DFT results

r²SCAN gives Pd3 Sc2 Si4 (Cmce, no. 64) a mean imaginary part of the interband dielectric function from 800 to 2500 nm of 35. r²SCAN gives Au5 Ca1 In1 (I4̄m2, no. 119) a resistivity × MFP, worst axis of 20.0 ×10⁻¹⁶ Ω m². r²SCAN predicts that Ca1 Co2 Ge2 Mg1 (P3̄m1, no. 164) has a net magnetic moment μ of 0.00 μB per atom. r2SCAN+rVV10 predicts that Br6 Gd1 Li1 Rb2 (Fm3̄m, no. 225) has a number of 4p electrons per rubidium atom in filled states of 6.0, a VBM-referenced center of mass of the occupied Rb 4p partial DOS of -9.46 eV, a number of 5d electrons per gadolinium atom in filled states of 1.8, a number of 4f electrons per gadolinium atom in filled states of 7.1, a VBM-referenced center of mass of the occupied Gd 4f partial DOS of -3.63 eV and a number of 4p electrons per bromine atom in filled states of 5.6. r2SCAN+rVV10 gives Ag1 Sc1 Te2 (P3̄m1, no. 164) a G-modulus of 22.8 GPa, a Young's modulus E of 60.8 GPa, a ν of 0.33, a mass per unit volume of 6.51 g/cm3, a bulk modulus of elasticity of 60.0 GPa and a universal anisotropic index of 0.10. r2SCAN+rVV10 predicts that C10H10Na2O8S2 (P21/c) has an average electron effective mass of 3.40 m0. r2SCAN+rVV10 predicts that P5 Sb1 (Cm, no. 8) has a C11 of 43.4 GPa, a C12 of 34.5 GPa, a C13 of 4.6 GPa, a C22 of 158 GPa, a C23 of 9.2 GPa and a C33 of 15.5 GPa. r²SCAN gives Ag1 Fe1 Ga1 (P4/nmm, no. 129) an ε″ (interband, 0.5 eV) of 39, an ε″ (interband, 0.75 eV) of 29, an ε″ (interband, 1 eV) of 19, an ε″ (interband, 1.25 eV) of 15, an ε″ (interband, 1.5 eV) of 13 and an ε″ (interband, 2 eV) of 16. r2SCAN + spin-orbit coupling predicts that Cs2PbZnCl6 (Fm-3m) has a valence-band spin splitting Δ_v of 0.00 meV, a linear-in-k valence-band spin-splitting parameter of 0.00 eV Å, a conduction-band spin splitting of 0.00 meV and a coefficient α of the linear-in-k spin splitting in the conduction band of 0.00 eV Å. r2SCAN+rVV10 gives Ga3 Na2 Sb3 (Pnma, no. 62) a bulk modulus of 37 GPa. r²SCAN gives Sc2Co5InSi2 (P4/mbm) a mean atomic volume of 13.8 Å³/atom. r²SCAN predicts that Ir1 La2 Pt1 (Amm2, no. 38) has a ΔE_f of -1.02 eV per atom. r2SCAN+rVV10 predicts that Ag2 Ni1 Se4 V1 (P4̄2m, no. 111) has an EFG V_zz (Ag) of -5.14 ×10²¹ V/m², an EFG asymmetry parameter η at the Ag site of 0.80, an EFG V_zz (Ni) of -13.9 ×10²¹ V/m², an EFG asymmetry parameter η at the Ni site of 0.29, a Ni quadrupolar coupling magnitude of 54.3 MHz and a highest ν_NQR(Ni) of 27.5 MHz. r2SCAN+rVV10 predicts that Cs1 Rb1 S1 Se2 Si1 (C2/m, no. 12) has a convex hull distance ΔE_hull of 0.0 meV per atom, a cohesion energy of 3.71 eV per atom and a mass per unit volume of 3.62 g/cm3. r2SCAN+U predicts that Cr3 Cu1 O8 (C2/m, no. 12) has a shortest Cr–O bond length of 1.61 Å and a shortest Cu–O bond length of 1.95 Å. r²SCAN gives Sc5Sn (Cmmm) a 400–700 nm absorption cross section per volume of a sphere in water in the small-particle limit of 21 μm²/μm³ and a 700–1350 nm absorption cross section per volume of a sphere in water in the small-particle limit of 6.9 μm²/μm³.